Relaxed structures from a DFT study of Ni on Si's site at the Si core of the basal 90° Shockley partial in SiC (P63mc)

They can include metastable forms and reference structures, such as a clean host or a free molecule. Learned potentials proposed many of the starting structures, and made any amorphous part.

The defect in the dipole's cell (C448NiSi447, charge +2), relaxed in r2SCAN:
896
Lattice="19.5304 -20.1947 -1.4829 17.7455 20.1947 1.5496 0 0 12.3107" pbc="T T T"
C 7.008 -2.978 -0.084
Si 5.329 -2.253 -0.101
C 19.089 -17.97 -0.02
Si 20.895 -17.346 -0.026
C 20.977 -15.452 -0.004
C 15.68 -15.423 0.003
Si 17.461 -14.798 0.003
Si 22.773 -14.829 -0.001
C 17.496 -12.907 0.019
C 22.812 -12.923 0.023
Si 15.736 -12.271 0.022
Si 21.041 -12.287 0.023
Si 26.388 -12.322 0.044
C 10.429 -10.414 0.026
C 15.736 -10.395 0.036
C 21.052 -10.39 0.039
C 26.398 -10.402 0.049
Si 13.964 -9.774 0.036
Si 19.273 -9.758 0.041
Si 24.618 -9.755 0.046
C 8.648 -7.95 0.005
C 29.971 -7.833 0.05
Si 10.42 -7.353 0.038
C 31.802 -5.313 0.031
Si 6.933 -4.85 -0.032
Si 28.179 -4.616 0.044
C 33.706 -2.803 0.008
C 28.172 -2.648 0.031
Si 31.935 -2.158 0.003
C 13.942 -7.898 0.052
C 19.253 -7.861 0.057
C 24.615 -7.835 0.056
Si 15.698 -7.255 0.059
Si 21.025 -7.231 0.059
Si 26.397 -7.194 0.059
C 10.412 -5.506 0.061
C 15.648 -5.373 0.08
C 20.976 -5.336 0.075
C 26.384 -5.266 0.067
Si 12.139 -4.816 0.082
Si 17.395 -4.726 0.082
Si 22.744 -4.694 0.079
C 12.085 -2.932 0.128
C 17.285 -2.834 0.101
C 22.642 -2.794 0.102
Si 15.485 -2.218 0.116
Si 20.806 -2.189 0.1
Si 26.281 -2.109 0.084
C 15.265 -0.333 0.143
C 20.61 -0.303 0.119
C 26.012 -0.197 0.067
Si 18.786 0.325 0.115
Si 24.093 0.406 0.126
Si 10.32 -2.406 0.155
Si 13.432 0.279 0.192
C 9.897 -0.574 0.451
C 8.307 -0.558 1.101
Si 7.888 -2.39 1.442
C 2.92 -0.318 1.421
Si 4.753 0.292 1.37
C 4.932 2.182 1.434
Si 6.776 2.765 1.439
Si 18.241 -17.33 1.523
C 23.652 -15.473 1.534
C 18.322 -15.441 1.538
Si 14.833 -14.77 1.546
Si 20.108 -14.811 1.539
Si 7.766 -7.347 1.538
C 7.778 -5.493 1.521
C 4.43 -2.875 1.45
Si 2.706 -2.214 1.456
Si 34.654 -2.187 1.542
C 34.847 -0.29 1.514
C 29.511 -0.213 1.487
Si 36.668 0.334 1.516
Si 31.393 0.408 1.522
C 31.562 2.282 1.54
Si 33.355 2.89 1.541
C 6.818 4.674 1.494
C 12.207 9.774 1.55
Si 10.43 10.428 1.542
C 15.797 12.311 1.533
C 21.099 12.284 1.535
Si 17.582 12.932 1.53
Si 22.87 12.889 1.535
Si 12.238 12.969 1.529
C 17.638 14.826 1.511
C 22.906 14.765 1.513
Si 14.089 15.485 1.511
Si 19.43 15.452 1.505
C 19.543 17.351 1.475
Si 17.799 17.995 1.481
C 14.854 -12.892 1.559
C 20.149 -12.913 1.558
C 25.486 -12.949 1.576
Si 13.092 -12.264 1.561
Si 18.383 -12.28 1.561
Si 23.711 -12.299 1.567
C 13.088 -10.402 1.571
C 18.388 -10.392 1.576
C 23.725 -10.392 1.581
Si 11.314 -9.8 1.568
Si 16.615 -9.761 1.578
Si 21.943 -9.755 1.581
Si 27.291 -9.758 1.591
C 11.303 -7.942 1.577
C 16.59 -7.872 1.595
C 21.932 -7.848 1.595
C 27.295 -7.827 1.595
Si 13.055 -7.293 1.592
Si 18.354 -7.241 1.598
Si 23.711 -7.212 1.598
Si 29.081 -7.193 1.59
C 13.021 -5.422 1.617
C 18.3 -5.353 1.616
C 23.678 -5.303 1.611
C 29.095 -5.258 1.581
Si 9.541 -4.915 1.601
Si 14.754 -4.75 1.624
Si 20.058 -4.714 1.617
Si 30.921 -4.676 1.573
Si 25.459 -4.646 1.614
C 19.946 -2.82 1.634
C 30.985 -2.762 1.554
C 25.401 -2.72 1.635
Si 18.133 -2.202 1.64
Si 23.527 -2.159 1.637
Si 29.196 -2.111 1.552
Si 21.47 0.345 1.649
C 10.512 2.084 1.647
C 15.948 2.202 1.64
C 21.276 2.23 1.623
C 26.457 2.356 1.606
Si 12.307 2.767 1.643
Si 17.708 2.838 1.627
Si 23.005 2.885 1.623
Si 28.165 3.017 1.566
C 12.239 4.67 1.6
C 17.621 4.726 1.601
C 22.934 4.76 1.595
C 28.178 4.862 1.562
Si 8.626 5.282 1.56
Si 14.022 5.329 1.597
Si 19.382 5.367 1.595
Si 24.674 5.423 1.588
Si 29.948 5.457 1.561
C 8.635 7.215 1.553
C 13.993 7.238 1.575
C 19.342 7.258 1.576
C 24.651 7.292 1.573
C 29.953 7.32 1.57
Si 12.205 7.859 1.567
Si 17.559 7.88 1.573
Si 22.872 7.895 1.573
Si 28.181 7.928 1.57
C 17.551 9.771 1.555
C 22.859 9.764 1.56
Si 15.776 10.406 1.55
Si 21.089 10.398 1.554
Si 26.397 10.385 1.565
C 9.556 -3.086 1.665
C 14.655 -2.858 1.653
Si 12.869 -2.259 1.676
C 17.938 -0.317 1.653
C 23.337 -0.273 1.669
Si 16.116 0.309 1.671
Ni 26.763 0.424 1.703
C 12.582 -0.377 1.758
Si 10.707 0.185 1.89
Si 7.489 0.206 2.749
C 5.613 -0.36 2.881
Si 6.932 -4.85 3.045
C 7.007 -2.978 2.994
Si 5.328 -2.253 2.977
C 32.214 -0.266 3.037
Si 2.063 0.321 2.969
Si 28.825 0.572 3.012
C 7.683 2.104 2.969
C 2.231 2.212 2.99
Si 4.051 2.824 2.981
Si 5.928 5.328 3.035
C 20.285 14.808 3.048
Si 22.067 15.423 3.043
Si 16.772 15.465 3.047
C 16.878 17.366 3.024
C 19.093 -17.97 3.058
Si 20.896 -17.345 3.052
C 20.978 -15.452 3.074
C 15.686 -15.422 3.08
Si 17.463 -14.797 3.081
Si 22.774 -14.829 3.077
C 17.498 -12.906 3.097
C 22.812 -12.923 3.101
Si 15.738 -12.269 3.1
Si 21.041 -12.286 3.1
Si 26.388 -12.321 3.122
C 10.429 -10.411 3.104
C 15.736 -10.393 3.113
C 21.052 -10.39 3.116
C 26.398 -10.402 3.127
Si 13.964 -9.773 3.114
Si 19.274 -9.758 3.118
Si 24.619 -9.754 3.123
C 8.647 -7.949 3.083
C 13.942 -7.897 3.129
C 19.254 -7.861 3.134
C 24.617 -7.833 3.134
C 29.973 -7.835 3.131
Si 10.42 -7.352 3.116
Si 15.698 -7.255 3.136
Si 21.026 -7.23 3.136
Si 26.399 -7.191 3.135
C 10.412 -5.506 3.139
C 26.391 -5.262 3.143
C 31.809 -5.32 3.114
Si 28.192 -4.614 3.123
C 33.723 -2.812 3.088
C 28.203 -2.652 3.106
Si 31.961 -2.161 3.085
Si 34.027 0.352 3.057
C 34.193 2.24 3.073
C 28.997 2.394 3.098
Si 9.545 2.69 3.138
Si 30.767 2.956 3.093
C 9.528 4.624 3.117
C 14.94 4.709 3.141
C 20.285 4.737 3.136
C 25.565 4.811 3.122
C 30.806 4.818 3.096
Si 11.321 5.292 3.13
Si 16.712 5.353 3.135
Si 22.035 5.385 3.131
Si 27.305 5.474 3.106
C 11.311 7.217 3.108
C 16.674 7.252 3.115
C 22 7.267 3.114
C 27.298 7.328 3.107
Si 9.53 7.858 3.093
Si 14.885 7.871 3.111
Si 20.221 7.885 3.112
Si 25.522 7.917 3.11
C 9.537 9.783 3.082
C 14.882 9.772 3.092
C 20.209 9.768 3.095
C 25.512 9.773 3.104
Si 13.104 10.412 3.086
Si 18.438 10.404 3.091
Si 23.738 10.389 3.096
C 13.123 12.328 3.071
C 18.455 12.3 3.072
C 23.739 12.26 3.079
Si 14.917 12.943 3.068
Si 20.233 12.919 3.069
C 14.967 14.844 3.051
C 15.648 -5.373 3.158
C 20.977 -5.336 3.151
Si 12.139 -4.816 3.16
Si 17.395 -4.726 3.159
Si 22.745 -4.692 3.152
C 12.085 -2.932 3.206
C 17.284 -2.834 3.177
C 22.646 -2.793 3.165
Si 10.32 -2.406 3.233
Si 15.485 -2.218 3.192
Si 20.81 -2.189 3.169
Si 26.326 -2.087 3.173
C 15.264 -0.334 3.218
C 20.621 -0.304 3.176
Si 18.792 0.325 3.182
Si 24.18 0.406 3.206
C 13.251 2.17 3.193
C 18.622 2.215 3.166
C 23.896 2.266 3.165
Si 15.024 2.817 3.174
Si 20.369 2.853 3.158
Si 25.601 2.937 3.162
Si 13.432 0.279 3.269
C 26.125 -0.168 3.378
C 9.897 -0.574 3.529
C 8.307 -0.558 4.179
Si 4.752 0.292 4.449
C 4.429 -2.874 4.528
Si 7.888 -2.39 4.519
Si 2.705 -2.213 4.535
C 2.917 -0.318 4.5
C 29.606 -0.203 4.494
C 4.931 2.182 4.512
Si 6.775 2.765 4.517
C 17.988 19.892 4.536
Si 18.242 -17.33 4.601
C 23.652 -15.473 4.612
C 18.324 -15.44 4.616
Si 14.838 -14.766 4.622
Si 20.109 -14.811 4.616
C 14.858 -12.888 4.636
C 20.149 -12.912 4.635
Si 13.095 -12.261 4.638
Si 18.384 -12.279 4.638
Si 23.711 -12.299 4.645
C 13.088 -10.4 4.65
Si 11.314 -9.8 4.646
Si 7.765 -7.347 4.615
C 7.778 -5.493 4.599
C 30.996 -2.765 4.634
Si 34.662 -2.188 4.622
Si 29.214 -2.078 4.62
C 34.862 -0.292 4.597
Si 36.673 0.334 4.597
Si 31.411 0.393 4.57
C 31.583 2.277 4.613
Si 33.363 2.889 4.616
C 6.817 4.674 4.572
C 28.182 4.88 4.639
Si 8.626 5.282 4.638
Si 29.951 5.465 4.639
C 8.635 7.215 4.631
C 24.648 7.298 4.648
C 29.955 7.327 4.647
Si 12.205 7.859 4.645
Si 22.871 7.897 4.649
Si 28.181 7.931 4.648
C 12.207 9.774 4.628
C 17.551 9.771 4.633
C 22.858 9.767 4.637
Si 10.43 10.427 4.621
Si 15.776 10.406 4.628
Si 21.088 10.399 4.631
Si 26.397 10.385 4.643
C 15.797 12.31 4.61
C 21.098 12.284 4.612
Si 17.582 12.932 4.607
Si 22.87 12.89 4.613
Si 12.241 12.965 4.61
C 17.638 14.826 4.588
C 22.905 14.765 4.59
Si 14.096 15.48 4.59
Si 19.43 15.452 4.582
C 19.544 17.35 4.553
Si 17.801 17.995 4.558
C 25.486 -12.949 4.654
C 18.388 -10.392 4.654
C 23.725 -10.391 4.658
Si 16.615 -9.76 4.656
Si 21.943 -9.755 4.659
Si 27.291 -9.757 4.668
C 11.302 -7.941 4.655
C 16.59 -7.872 4.672
C 21.931 -7.848 4.673
C 27.296 -7.825 4.672
Si 13.055 -7.293 4.67
Si 18.354 -7.241 4.676
Si 23.71 -7.212 4.675
Si 29.081 -7.189 4.67
C 13.021 -5.421 4.695
C 18.3 -5.353 4.693
C 23.675 -5.305 4.686
C 29.096 -5.252 4.664
Si 9.541 -4.915 4.679
Si 14.754 -4.75 4.701
Si 20.058 -4.713 4.693
Si 30.925 -4.673 4.653
Si 25.455 -4.648 4.682
C 9.556 -3.086 4.743
C 14.656 -2.858 4.73
C 19.947 -2.819 4.705
C 25.38 -2.724 4.698
Si 18.134 -2.201 4.714
Si 23.512 -2.154 4.703
C 17.939 -0.316 4.722
C 23.299 -0.272 4.718
Si 16.116 0.31 4.744
Si 21.46 0.344 4.709
C 10.512 2.084 4.724
C 15.948 2.202 4.716
C 21.267 2.23 4.698
C 26.444 2.392 4.725
Si 12.307 2.767 4.72
Si 17.708 2.838 4.701
Si 22.997 2.881 4.698
Si 28.167 3.044 4.653
C 12.239 4.67 4.678
C 17.621 4.726 4.677
C 22.93 4.76 4.672
Si 14.023 5.329 4.675
Si 19.382 5.367 4.671
Si 24.668 5.431 4.66
C 13.994 7.237 4.652
C 19.343 7.258 4.653
Si 17.559 7.88 4.65
Si 12.87 -2.259 4.754
C 12.582 -0.377 4.835
Si 10.707 0.185 4.967
Si 26.674 0.562 5.013
Si 7.489 0.206 5.827
C 5.612 -0.36 5.958
Si 2.061 0.321 6.05
Si 28.837 0.566 6
C 7.683 2.104 6.046
C 19.089 -17.97 6.139
Si 20.894 -17.346 6.132
Si 6.932 -4.85 6.123
C 7.007 -2.978 6.072
Si 5.328 -2.253 6.055
C 32.222 -0.266 6.112
Si 34.026 0.352 6.134
C 2.231 2.212 6.07
Si 4.051 2.824 6.06
Si 5.928 5.328 6.113
C 18.455 12.301 6.15
Si 14.918 12.941 6.147
Si 20.232 12.92 6.147
C 14.97 14.841 6.131
C 20.284 14.809 6.126
Si 22.066 15.424 6.121
Si 16.774 15.464 6.125
C 16.884 17.364 6.104
C 20.977 -15.452 6.152
C 15.687 -15.422 6.157
Si 17.463 -14.797 6.158
Si 22.773 -14.829 6.155
C 17.498 -12.906 6.174
C 22.812 -12.923 6.178
Si 15.738 -12.269 6.177
Si 21.041 -12.287 6.178
Si 26.388 -12.321 6.2
C 10.429 -10.411 6.183
C 15.736 -10.393 6.192
C 21.052 -10.391 6.194
C 26.398 -10.401 6.204
Si 13.964 -9.773 6.192
Si 19.273 -9.758 6.196
Si 24.618 -9.754 6.2
C 8.647 -7.949 6.16
C 13.943 -7.897 6.207
C 19.252 -7.861 6.212
C 24.615 -7.833 6.211
C 29.973 -7.834 6.209
Si 10.42 -7.352 6.193
Si 15.698 -7.255 6.214
Si 21.024 -7.231 6.214
Si 26.398 -7.188 6.211
C 10.412 -5.506 6.217
C 15.649 -5.372 6.235
C 20.974 -5.337 6.228
C 26.383 -5.258 6.219
C 31.809 -5.322 6.193
Si 12.14 -4.816 6.238
Si 17.396 -4.725 6.236
Si 22.741 -4.695 6.227
Si 28.178 -4.593 6.196
C 22.636 -2.795 6.237
C 33.726 -2.813 6.166
C 28.168 -2.607 6.174
Si 20.803 -2.187 6.243
Si 31.964 -2.159 6.162
C 20.603 -0.302 6.245
C 18.615 2.215 6.242
C 34.198 2.24 6.151
C 23.871 2.262 6.245
C 29.025 2.412 6.159
Si 9.545 2.69 6.215
Si 20.361 2.854 6.233
Si 25.561 2.992 6.234
Si 30.777 2.961 6.157
C 9.528 4.624 6.194
C 14.94 4.709 6.219
C 20.282 4.738 6.213
C 25.546 4.843 6.206
C 30.817 4.827 6.17
Si 11.321 5.292 6.207
Si 16.713 5.353 6.212
Si 22.032 5.387 6.207
Si 27.299 5.484 6.18
C 11.311 7.217 6.186
C 16.674 7.251 6.192
C 22 7.269 6.191
C 27.296 7.336 6.185
Si 9.53 7.858 6.171
Si 14.886 7.87 6.188
Si 20.22 7.886 6.189
Si 25.52 7.92 6.187
C 9.537 9.783 6.16
C 14.883 9.771 6.17
C 20.208 9.768 6.173
C 25.51 9.776 6.182
Si 13.105 10.411 6.165
Si 18.437 10.405 6.168
Si 23.736 10.39 6.174
C 13.125 12.326 6.151
C 23.738 12.261 6.157
C 12.085 -2.932 6.284
C 17.287 -2.833 6.254
Si 10.32 -2.406 6.31
Si 15.487 -2.217 6.269
Si 26.229 -2.084 6.262
C 15.267 -0.333 6.295
Si 13.434 0.279 6.346
Si 18.784 0.325 6.255
Si 24.049 0.372 6.301
C 13.251 2.17 6.271
Si 15.025 2.817 6.252
C 25.826 -0.235 6.42
C 9.898 -0.574 6.607
C 8.308 -0.558 7.256
C 29.621 -0.203 7.549
Si 4.752 0.292 7.527
C 4.429 -2.874 7.606
Si 7.888 -2.39 7.597
Si 2.705 -2.213 7.613
C 2.918 -0.318 7.578
Si 31.398 0.391 7.634
C 4.931 2.182 7.59
Si 6.775 2.765 7.595
C 6.817 4.674 7.65
C 19.543 17.351 7.632
Si 17.8 17.995 7.639
C 17.985 19.892 7.621
Si 18.237 -17.331 7.681
C 23.652 -15.473 7.69
C 18.321 -15.441 7.695
Si 14.833 -14.769 7.696
Si 20.107 -14.812 7.695
C 14.855 -12.891 7.713
C 20.148 -12.913 7.713
C 25.486 -12.949 7.731
Si 13.093 -12.264 7.715
Si 18.383 -12.28 7.716
Si 23.711 -12.299 7.722
C 13.088 -10.402 7.728
C 18.388 -10.392 7.732
C 23.724 -10.392 7.736
Si 11.314 -9.8 7.724
Si 16.615 -9.76 7.734
Si 21.941 -9.757 7.736
Si 27.29 -9.757 7.746
C 11.303 -7.942 7.733
C 27.294 -7.824 7.749
Si 7.766 -7.347 7.693
Si 13.055 -7.293 7.748
Si 29.078 -7.185 7.744
C 7.778 -5.493 7.677
C 29.089 -5.244 7.735
Si 30.919 -4.67 7.727
C 30.986 -2.765 7.706
Si 34.653 -2.187 7.702
Si 29.202 -2.067 7.683
C 34.84 -0.289 7.688
Si 36.664 0.335 7.682
C 31.586 2.276 7.685
Si 33.361 2.889 7.69
Si 28.167 3.044 7.693
C 28.18 4.881 7.709
Si 8.626 5.282 7.715
Si 19.381 5.367 7.749
Si 24.659 5.445 7.739
Si 29.951 5.466 7.708
C 8.635 7.215 7.709
C 13.994 7.237 7.73
C 19.343 7.258 7.731
C 24.644 7.307 7.731
C 29.955 7.328 7.723
Si 12.205 7.859 7.723
Si 17.559 7.88 7.728
Si 22.868 7.901 7.729
Si 28.181 7.932 7.725
C 12.207 9.774 7.706
C 17.551 9.771 7.711
C 22.856 9.769 7.715
Si 10.43 10.428 7.699
Si 15.776 10.406 7.706
Si 21.087 10.4 7.709
Si 26.396 10.385 7.721
C 15.797 12.31 7.69
C 21.098 12.285 7.69
Si 17.582 12.932 7.686
Si 22.87 12.89 7.691
Si 12.241 12.966 7.688
C 17.638 14.826 7.668
C 22.905 14.765 7.668
Si 14.096 15.48 7.669
Si 19.43 15.453 7.661
C 16.59 -7.872 7.75
C 21.927 -7.852 7.75
Si 18.354 -7.241 7.754
Si 23.704 -7.217 7.752
C 13.021 -5.421 7.772
C 18.3 -5.352 7.771
C 23.664 -5.314 7.765
Si 9.541 -4.915 7.757
Si 14.755 -4.749 7.779
Si 20.058 -4.713 7.771
Si 25.44 -4.664 7.763
C 9.556 -3.086 7.821
C 14.657 -2.857 7.808
C 19.948 -2.817 7.785
C 25.345 -2.765 7.782
Si 12.87 -2.259 7.831
Si 18.133 -2.2 7.793
Si 23.482 -2.166 7.786
C 17.939 -0.314 7.802
C 23.198 -0.285 7.811
Si 16.116 0.31 7.823
Si 21.407 0.341 7.797
C 10.513 2.084 7.802
C 15.946 2.202 7.795
C 21.251 2.231 7.778
C 26.43 2.404 7.761
Si 12.308 2.767 7.798
Si 17.706 2.838 7.78
Si 22.978 2.887 7.769
C 12.24 4.67 7.755
C 17.62 4.725 7.755
C 22.923 4.765 7.751
Si 14.023 5.329 7.753
C 12.584 -0.377 7.913
Si 26.605 0.56 7.938
Si 10.708 0.185 8.045
Si 7.49 0.206 8.904
C 5.614 -0.36 9.036
Si 28.767 0.569 8.983
C 7.008 -2.978 9.149
Si 5.329 -2.253 9.133
Si 2.062 0.321 9.127
C 7.683 2.104 9.124
C 2.23 2.212 9.148
Si 4.051 2.824 9.137
C 19.087 -17.97 9.216
Si 20.894 -17.346 9.209
C 20.977 -15.452 9.23
C 15.679 -15.423 9.235
Si 17.46 -14.798 9.236
Si 22.773 -14.829 9.233
C 8.648 -7.95 9.238
Si 6.933 -4.85 9.201
C 33.708 -2.804 9.246
C 28.147 -2.616 9.241
Si 31.937 -2.156 9.24
C 32.151 -0.258 9.218
Si 33.998 0.357 9.227
C 34.186 2.241 9.233
C 29.007 2.397 9.212
Si 30.765 2.957 9.215
C 30.809 4.821 9.243
Si 5.928 5.328 9.19
Si 9.53 7.858 9.248
C 9.536 9.783 9.237
C 14.882 9.772 9.248
Si 13.105 10.412 9.243
Si 18.437 10.405 9.247
C 13.124 12.328 9.23
C 18.455 12.301 9.228
C 23.738 12.261 9.234
Si 14.918 12.942 9.226
Si 20.232 12.92 9.225
C 14.968 14.843 9.211
C 20.284 14.809 9.204
Si 22.067 15.424 9.199
Si 16.772 15.465 9.204
C 16.879 17.366 9.184
C 17.496 -12.907 9.252
C 22.812 -12.923 9.256
Si 15.736 -12.271 9.254
Si 21.04 -12.287 9.256
Si 26.387 -12.321 9.277
C 10.429 -10.414 9.26
C 15.736 -10.394 9.27
C 21.051 -10.392 9.272
C 26.397 -10.401 9.281
Si 13.964 -9.774 9.27
Si 19.273 -9.759 9.274
Si 24.618 -9.755 9.278
C 13.943 -7.897 9.285
C 19.252 -7.862 9.29
C 24.613 -7.835 9.289
C 29.971 -7.831 9.284
Si 10.42 -7.352 9.271
Si 15.698 -7.255 9.292
Si 21.023 -7.232 9.292
Si 26.396 -7.193 9.291
C 10.413 -5.506 9.294
C 15.649 -5.372 9.313
C 20.972 -5.338 9.308
C 26.378 -5.266 9.298
C 31.802 -5.314 9.271
Si 12.14 -4.816 9.315
Si 17.396 -4.725 9.314
Si 22.739 -4.698 9.31
Si 28.17 -4.6 9.267
C 17.287 -2.832 9.333
C 22.63 -2.798 9.33
Si 15.487 -2.217 9.348
Si 20.797 -2.187 9.33
Si 26.211 -2.114 9.312
C 20.589 -0.302 9.345
Si 18.776 0.325 9.345
Si 23.985 0.377 9.345
C 13.252 2.17 9.349
C 18.612 2.215 9.324
C 23.867 2.266 9.312
Si 9.546 2.69 9.293
Si 15.025 2.817 9.331
Si 20.357 2.855 9.315
Si 25.56 2.994 9.272
C 9.528 4.624 9.272
C 14.94 4.709 9.297
C 20.281 4.738 9.293
C 25.548 4.839 9.281
Si 11.321 5.292 9.285
Si 16.713 5.353 9.291
Si 22.029 5.389 9.286
Si 27.303 5.476 9.254
C 11.311 7.217 9.263
C 16.674 7.251 9.27
C 21.999 7.27 9.271
C 27.297 7.329 9.264
Si 14.886 7.87 9.266
Si 20.219 7.887 9.268
Si 25.521 7.919 9.268
C 20.208 9.769 9.251
C 25.511 9.775 9.261
Si 23.737 10.39 9.252
C 12.085 -2.932 9.361
Si 10.32 -2.406 9.388
C 15.268 -0.333 9.374
C 25.775 -0.25 9.367
Si 13.434 0.279 9.424
C 9.898 -0.573 9.684
C 8.308 -0.558 10.334
Si 4.753 0.292 10.603
C 4.43 -2.875 10.684
Si 7.888 -2.39 10.674
Si 2.706 -2.214 10.69
C 2.92 -0.318 10.655
C 29.313 -0.174 10.689
Si 31.335 0.428 10.737
C 4.932 2.182 10.667
Si 6.776 2.765 10.672
C 6.817 4.673 10.727
C 17.638 14.827 10.746
C 22.906 14.765 10.746
Si 14.089 15.485 10.746
Si 19.43 15.453 10.738
C 19.542 17.351 10.71
Si 17.799 17.996 10.716
C 17.985 19.892 10.698
Si 18.235 -17.331 10.757
C 23.652 -15.473 10.767
C 18.319 -15.441 10.772
Si 14.832 -14.77 10.777
Si 20.107 -14.812 10.772
C 14.853 -12.893 10.791
C 20.148 -12.913 10.791
C 25.486 -12.949 10.809
Si 13.091 -12.266 10.793
Si 18.382 -12.28 10.794
Si 23.711 -12.299 10.8
C 13.087 -10.404 10.805
C 18.388 -10.393 10.81
C 23.724 -10.392 10.814
Si 11.314 -9.801 10.802
Si 16.614 -9.761 10.812
Si 21.942 -9.757 10.814
Si 27.29 -9.758 10.824
C 11.303 -7.942 10.811
C 16.59 -7.873 10.828
C 21.929 -7.851 10.828
C 27.293 -7.826 10.828
Si 7.766 -7.347 10.771
Si 13.055 -7.293 10.825
Si 18.354 -7.241 10.832
Si 23.706 -7.217 10.831
Si 29.077 -7.188 10.82
C 7.778 -5.493 10.754
C 13.021 -5.421 10.85
C 18.3 -5.353 10.85
C 23.668 -5.311 10.845
C 29.084 -5.247 10.81
Si 9.541 -4.915 10.834
Si 25.446 -4.663 10.847
Si 30.907 -4.662 10.803
C 30.951 -2.737 10.782
Si 34.65 -2.186 10.777
Si 29.138 -2.087 10.774
C 34.84 -0.289 10.76
Si 36.664 0.335 10.756
Si 26.392 0.568 10.829
C 31.555 2.288 10.767
C 26.446 2.37 10.809
Si 22.986 2.89 10.848
Si 33.351 2.89 10.769
Si 28.183 3.018 10.76
C 12.24 4.67 10.833
C 17.621 4.726 10.835
C 22.926 4.764 10.829
C 28.178 4.855 10.788
Si 8.626 5.282 10.793
Si 14.023 5.329 10.83
Si 19.381 5.367 10.829
Si 24.664 5.434 10.82
Si 29.949 5.457 10.785
C 8.635 7.215 10.786
C 13.994 7.238 10.808
C 19.343 7.258 10.81
C 24.647 7.298 10.81
C 29.953 7.32 10.801
Si 12.205 7.859 10.8
Si 17.559 7.88 10.806
Si 22.869 7.898 10.807
Si 28.181 7.928 10.803
C 12.206 9.775 10.783
C 17.551 9.771 10.789
C 22.858 9.767 10.793
Si 10.429 10.429 10.775
Si 15.776 10.406 10.784
Si 21.088 10.399 10.787
Si 26.397 10.385 10.799
C 15.797 12.311 10.767
C 21.099 12.284 10.768
Si 17.582 12.932 10.764
Si 22.87 12.889 10.768
Si 12.239 12.969 10.766
Si 14.755 -4.749 10.857
Si 20.058 -4.713 10.851
C 9.556 -3.086 10.898
C 14.656 -2.857 10.885
C 19.947 -2.818 10.87
C 25.361 -2.747 10.868
Si 12.87 -2.259 10.909
Si 18.133 -2.201 10.875
Si 23.492 -2.162 10.872
C 17.937 -0.315 10.889
C 23.242 -0.275 10.91
Si 16.115 0.31 10.906
Si 21.424 0.343 10.889
C 10.512 2.084 10.88
C 15.947 2.202 10.875
C 21.259 2.231 10.858
Si 12.307 2.767 10.876
Si 17.707 2.838 10.861
C 12.583 -0.377 10.99
Si 10.707 0.185 11.123
Si 7.49 0.206 11.982
C 5.614 -0.36 12.113
Si 2.063 0.321 12.202
C 7.683 2.104 12.201
C 2.231 2.212 12.224
Si 4.051 2.824 12.215
C 32.144 -0.256 12.275
Si 34 0.357 12.291
Si 28.828 0.587 12.308
C 34.18 2.241 12.307
C 28.99 2.394 12.316
Si 30.766 2.96 12.313
C 9.528 4.624 12.35
C 30.803 4.818 12.326
Si 5.928 5.328 12.268
Si 27.308 5.466 12.336
C 11.311 7.217 12.341
C 16.674 7.251 12.348
C 22 7.267 12.349
C 27.299 7.322 12.34
Si 9.53 7.858 12.326
Si 14.885 7.871 12.344
Si 20.22 7.886 12.346
Si 25.523 7.915 12.345
C 9.536 9.783 12.314
C 14.882 9.772 12.326
C 20.208 9.768 12.329
C 25.513 9.772 12.338
Si 13.104 10.412 12.32
Si 18.438 10.404 12.324
Si 23.738 10.388 12.33
C 13.124 12.328 12.306
C 18.456 12.301 12.305
C 23.739 12.259 12.312
Si 14.917 12.944 12.303
Si 20.233 12.919 12.303
C 14.966 14.845 12.287
C 20.285 14.808 12.281
Si 22.067 15.423 12.276
Si 16.771 15.466 12.281
C 16.876 17.367 12.26
C 13.251 2.17 12.427
C 18.62 2.215 12.403
C 23.886 2.271 12.385
Si 9.545 2.69 12.371
Si 15.024 2.817 12.409
Si 20.366 2.854 12.395
Si 25.59 2.953 12.386
C 14.94 4.709 12.375
C 20.284 4.737 12.372
C 25.562 4.814 12.356
Si 11.321 5.292 12.363
Si 16.712 5.353 12.369
Si 22.033 5.386 12.366
C 17.988 19.892 13.771
